Compound  Symmetry  System  Theory  Result
PbCd3S2Te2  P3m1  -  HSE06  average volume per atom 32.2 Å^3/atom
Na3Sr3Zn3BiAs2  Imm2  -  PBEsol  average volume per atom 25.6 Å^3/atom
Si4C3Ge  P-43m, No. 215  +3% biaxial strain in the (001) plane  PBEsol  average volume per atom 13.0 Å^3/atom
AlGa2InSb4  P3m1, No. 156  -  PBEsol+SOC  calculated E_gap 0.00 eV